First-principles data

[r2SCAN on HSE06 geometries] Si-I, zinc–tin defect pair (ZnSi–SnSi), charge -1, spin 1/2, about C3v symmetry, nucleus: Si with 3 Si at 2.34 to 2.35 Å and 1 Sn at 2.53 Å, 2.53 Å from the atom with the most spin, mean of 3 alike: site spin magnetisation (Voronoi-cell integration) = 0.033 electrons
[PBEsol on HSE06 geometries] beta-Si₃N₄, manganese substitutional on silicon (MnSi), charge -2, spin 5/2, about Cs symmetry, nucleus: Si with 4 N at 1.65 to 1.76 Å, 3.13 Å from the atom with the most spin, mean of 2 alike: site spin magnetisation (Voronoi-cell integration) = 0.020 electrons